Simulation summary

near-interfacial V_O defect with one N atom added, a-ZrO2 on a-SiO2, within non-crystalline ZrO2, 1.2 Å from interface no. 1 by hybrid DFT (HSE06) (remark: one site in one model; the defect moves or rebonds away from this site; a lower structure may be missing; includes a wider rearrangement of the stack; not checked against measurements) -> binding energy (positive if bound) relative to a free N atom (charge +2 before and after) 1.60 eV
near-interface V_O plus N for Al2O3 on Ga-terminated GaAs(001), 0.1 Å into the amorphous Al2O3 from interface 1, the upper cation-terminated (001) face of GaAs against Al2O3 by DFT (r2SCAN) (remark: one site in one model; not checked against measurements) -> binding energy (positive if bound) relative to a free N atom (charge -1 before and after) 7.05 eV